When the recoil ejection of H from the surface of amorphous SiO2 with 2.1 OSiMe3 and 2.1 OH per nm² (kick along the outward normal to the H atom, which has 1 H-O bond to the surface and lies 3.80 Å below the highest atom, 1.45 nm² cell at 0 K, one trajectory after a recoil of 8.55 eV) is calculated with r2SCAN molecular dynamics (remark: a learned potential made the glass), the vertical rise Δz of H at 15.12 fs is 3.55 angstrom, the vertical rise Δz of H at 18.27 fs is 4.04 angstrom, the vertical rise Δz of H at 21.54 fs is 4.54 angstrom, the vertical rise Δz of H at 24.84 fs is 5.04 angstrom, the vertical rise Δz of H at 28.13 fs is 5.54 angstrom and the vertical rise Δz of H at 31.43 fs is 6.04 angstrom.

When the recoil ejection of H from the surface of β-Si3N4(0001) with 6.0 F per nm² alongside 6.0 NH per nm² (kick 50° from the outward normal at a random open azimuth to the H atom, which has 1 H-N bond to the surface and lies 0.45 Å below the highest atom, 1.50 nm² cell at 0 K, one trajectory after a recoil of 7.674 eV) is calculated with r2SCAN molecular dynamics, the vertical rise Δz of H at 2.5 fs is 0.52 angstrom, the vertical rise Δz of H at 14.07 fs is 1.00 angstrom, the vertical rise Δz of H at 23.62 fs is 1.52 angstrom, the vertical rise Δz of H at 29.57 fs is 2.03 angstrom, the vertical rise Δz of H at 34.5 fs is 2.53 angstrom and the vertical rise Δz of H at 39.26 fs is 3.03 angstrom.